DFT results

| formula | symmetry | method | remark | result |
|---|---|---|---|---|
| Sn$_{2}$ZnCa$_{8}$ | #12 | r2SCAN | - | resistivity–mean free path product along the worst axis 69.1 ×10⁻¹⁶ Ω m²; spin polarization of the current 20 % |
| AlAgBr$_{4}$ | #112 | r2SCAN+rVV10 | - | closest Al–Br contact distance 2.32 Å; closest Ag–Br contact distance 2.67 Å |
| Ag$_{2}$IrMg$_{4}$ | #166 | r2SCAN | - | B$_{0}$ 71 GPa |
| CrGeOS | #38 | r2SCAN+rVV10 | - | Fermi-level DOS projected onto Cr 3d orbitals (per eV per Cr atom) 1.13; Fermi-level DOS projected onto Ge 4s orbitals (per eV per Ge atom) 0.062; Fermi-level DOS projected onto Ge 4p orbitals (per eV per Ge atom) 0.22; Fermi-level DOS projected onto O 2p orbitals (per eV per O atom) 0.11; Fermi-level DOS projected onto S 3p orbitals (per eV per S atom) 0.40 |
| stannite Cu2CdGeSe4 | I-42m | r2SCAN | - | m$_{h}$ (∥ ab) 0.74 mₑ; c-axis hole effective mass 0.74 mₑ |
| MgSiO$_{3}$ | #33 | r2SCAN | - | average volume of magnesium atoms by Bader partitioning 4.8 Å^3; average volume of silicon atoms by Bader partitioning 2.8 Å^3; average volume of oxygen atoms by Bader partitioning 15.0 Å^3 |
| CeRb$_{2}$Cs$_{3}$F$_{9}$ | #164 | r2SCAN with spin–orbit coupling | - | VB spin splitting 0.00 meV; valence-band spin-splitting coefficient α 0.00 eV Å; conduction band spin-splitting energy 0.00 meV; spin-splitting coefficient α$_{CB}$ 0.00 eV Å |
| InTiS2 | P3m1 | r2SCAN+rVV10 | - | mean net atomic charge of In from Bader analysis 0.38 e; mean net atomic charge of Ti from Bader analysis 1.78 e; mean net atomic charge of S from Bader analysis -1.08 e |
| C$_{6}$H$_{14}$Cl$_{2}$MnN$_{2}$O$_{4}$ | #4 | r2SCAN+rVV10 | - | elastic tensor component C$_{11}$ 33.4 GPa; elastic tensor component C$_{12}$ 12.1 GPa; elastic tensor component C$_{13}$ 16.0 GPa; elastic tensor component C$_{22}$ 23.3 GPa; elastic tensor component C$_{23}$ 11.3 GPa; elastic tensor component C$_{33}$ 22.5 GPa |
| Ti5Sn3 | P63/mcm | r2SCAN | metallic, and in good metals electrons carry most of the heat | ratio of bulk modulus to shear modulus 2.13; longitudinal wave speed c$_{L}$ 5.34 km s⁻¹; transverse speed of sound 2.87 km s⁻¹; mean sound velocity v$_{m}$ 3.20 km s⁻¹; Debye temperature (Θ$_{D}$) 357 K; κ$_{min}$ 0.87 W/m·K |
| C$_{2}$H$_{8}$Br$_{3}$CuNO | #2 | r2SCAN+rVV10 | - | occupation n_2p per N atom 3.9; DOS-weighted average of E − E$_{VBM}$ over occupied N 2p states -8.11 eV; occupation n_1s per H atom 0.6; DOS-weighted average of E − E$_{VBM}$ over occupied H 1s states -6.47 eV; occupation n_3d per Cu atom 9.5; DOS-weighted average of E − E$_{VBM}$ over occupied Cu 3d states -2.06 eV |
| Ir$_{4}$Fe$_{3}$W | #12 | r2SCAN | - | site-resolved magnetic moment (W) -0.26 Bohr magnetons |